Calculated properties

Calculations on the cleavage of the Ti–O bond by HCl in water for the Ti(OH)2F-OTi(OH)3 cluster model of TiO2 (via initial addition of the incoming ligand to the metal, 1 M etchant as a preformed complex, 3 added explicit waters) with ωB97M-V/C-PCM//B3LYP-D4 (remark: this method missed its lab check; the change with temperature is unreliable; the metal has fewer neighbors than in many solids, so may react far more easily than its film; the metal may hold too few waters; ωB97M-V's barriers on metals are below measured ones; forms with a further bridge, which can be much lower, were left out) yield a log10 of the Eyring rate per bond in s⁻¹ (80 °C, 1 mol/L of preassociated etchant) of 7.0.